Simulation summary

the reaction SiC* → C* + Si* on Al-terminated θ-CuAl2(001) was studied in harmonic transition-state theory on rev-vdW-DF2 (remark: this method missed its lab check on barriers; the saddle has no imaginary mode on a rigid slab), where its 200 °C forward rate constant, log10(k/s⁻¹) equals 7.0, its 300 °C forward rate constant, log10(k/s⁻¹) equals 7.9, its 400 °C forward rate constant, log10(k/s⁻¹) equals 8.6 and its lg(k$_{rev}$/s⁻¹) at 300 °C, site-normalised, unit coverages equals 4.7.
Al(C$_{2}$H$_{5}$)$_{3}$Cl* → Al(C$_{2}$H$_{5}$)$_{2}$Cl* + C$_{2}$H$_{5}$* on Al-terminated Al$_{3}$Ta(110) was studied in r²SCAN+rVV10//rev-vdW-DF2 (remark: this method puts whole depositions too far uphill), where its ΔE of reaction with adsorbates at infinite separation equals -0.70 eV.